DFT results

tantalum iridium oxide TaIrO₄ [C2/m, no. 12]; MACE-MPA-0 (machine-learned potential); lowest optical phonon at the zone centre (negative if imaginary): 43.24 cm⁻¹
Sn2GeS2Se4 [C2/m], sheet, 2 layers; HISS; ionization potential: 6.75 eV
Ti4MoC4 [I4/m]; HSEsol+SOC; density of states within about 0.2 eV of the Fermi level: 0.342 states/eV per atom
PdSe2 [P21/c]; ωB97X (remark: doubtful); calculated widest gap near the Fermi level: 4.990 eV; calculated gap between filled and empty levels: 4.990 eV [expt.: PdSe2 (Pbca): band gap 0.4 eV (thermal gap)]
NbPt2 [Immm], (110) surface, 6.8 Å film; GGA-PBEsol; work function: 4.82 eV
CaCuIn [P-62m], (10-10) surface, 12.7 Å film; HSE06 hybrid DFT (remark: doubtful: it includes the strain energy of another functional's geometry); surface energy: 0.89 J/m²
Mn6Ga5Al [Cmmm], (010) surface, 5.7 Å film; r2SCAN meta-GGA; net magnetic moment: 1.79 μB per atom
NbO₂ (niobium dioxide) [P2₁/c, no. 14], (001) facet, thickness t = 5.1 Å; HSE06 hybrid DFT (remark: doubtful: this k-mesh is coarse for a metal); electron affinity: 4.06 eV
Y-Ir-Pt-Al compound Y₂IrPt₃Al₄ [P4̄m2, no. 115], neutral platinum on the iridium site (Pt_Ir), 40-atom host supercell; GGA-PBEsol; density of states within about 0.4 eV of the Fermi level: 0.548 states/eV per atom
Mg-Pd-In compound Mg₃Pd₄In₂ [P3̄m1, no. 164], neutral indium monovacancy (V_In), 36-atom simulation cell, with respect to the elemental phases; OFR2 (remark: doubtful: it includes the strain energy of another functional's geometry); formation energy: 2.28 eV
Y₆PSb₅ [C2/m, no. 12]; PET-OMat-S (machine-learned potential); bulk modulus: 60 GPa
Mo₄Ta₂B₃C [Amm2, no. 38]; HSE06 hybrid DFT (remark: doubtful: it includes the strain energy of another functional's geometry); energy of mixing from TaMo2B2 and TaMo2C2 in the P4/mbm structure: 41.15 meV/atom